First-principles data

Formula	Symmetry	System	Functional	Result	measured
NaVH4	P21/m, #11	-	r2SCAN	density ρ 2.71 g/cm³; decomposition energy (negative if stable) 87 meV per atom; atomization energy per atom 2.67 eV/atom; DOS at EF 0.06 per eV per atom	-
Na3Mo2Br9	Cm	-	r²SCAN+rVV10	density ρ 4.00 g/cm³; atomization energy per atom 3.20 eV/atom	-
Cs3TaS4	Cmc21, #36	-	PBE	density ρ 3.79 g/cm³; atomization energy per atom 4.12 eV/atom	-
HoPt2Ge	Pnma, #62	-	PBE	density ρ 14.16 g/cm³; decomposition energy (negative if stable) -38 meV per atom; DOS at EF 0.36 per eV per atom	-
BeB2O4	Cc, #9	no spin	PBE	density ρ 3.32 g/cm³; atomization energy per atom 6.43 eV/atom	-
Hg2MnF6	P42/mnm, #136	-	r²SCAN+U	density ρ 6.83 g/cm³; decomposition energy (negative if stable) 47 meV per atom	-
Pt2SeBr2	I41/amd, #141	-	r²SCAN+rVV10	density ρ 6.28 g/cm³; decomposition energy (negative if stable) 148 meV per atom; atomization energy per atom 3.77 eV/atom	-
LaIr3B2	P6/mmm	-	r2SCAN	density ρ 14.69 g/cm³; decomposition energy (negative if stable) 41 meV per atom; atomization energy per atom 6.99 eV/atom; DOS at EF 0.32 per eV per atom	-
RaCu2O4	Cmmm, #65	-	r2SCAN	density ρ 5.72 g/cm³; atomization energy per atom 4.31 eV/atom	-
Sr2MnVO6	Fm-3m, #225	-	PBE+U	density ρ 5.24 g/cm³; DOS at EF 0.12 per eV per atom	-
VW4C4N	Pmm2, #25	-	r2SCAN	density ρ 13.97 g/cm³; decomposition energy (negative if stable) 46 meV per atom; atomization energy per atom 7.55 eV/atom; DOS at EF 0.14 per eV per atom	-
uranium trioxide	P212121, #19	-	r2SCAN	density ρ 8.80 g/cm³; decomposition energy (negative if stable) -69 meV per atom; atomization energy per atom 6.71 eV/atom	density = 8.85 g/cm³ (η, X-ray)
Th2SbP2	P4/nmm, #129	-	rev-vdW-DF2	density ρ 8.54 g/cm³; decomposition energy (negative if stable) 35 meV per atom; DOS at EF 0.45 per eV per atom	-
Tl3PbXeF5	P4/nmm, #129	-	r²SCAN+rVV10	density ρ 7.22 g/cm³; decomposition energy (negative if stable) 22 meV per atom; atomization energy per atom 3.37 eV/atom	-
CaYMnGe2	Cmcm	-	r2SCAN	density ρ 5.00 g/cm³; atomization energy per atom 4.15 eV/atom; DOS at EF 0.30 per eV per atom	-
BaZnAsF	P4/nmm	-	r2SCAN	density ρ 5.75 g/cm³; decomposition energy (negative if stable) -25 meV per atom; atomization energy per atom 3.93 eV/atom	-